Calculated properties

| compound | theory | Rh-C distance in the transition state (breaking bond) [Å] | magnitude of the transition state's imaginary frequency (rigid slab) [cm-1] | net Bader charge on the adsorbate in the transition state [e] | zero-point correction to the forward barrier [eV] |
|---|---|---|---|---|---|
| breakdown of RhO(CH2CHCHCH2) already adsorbed on rhodium (211) into RhO* and CH2CHCHCH2* | rev-vdW-DF2 | 2.23 | 113 | -0.48 | 0.00 |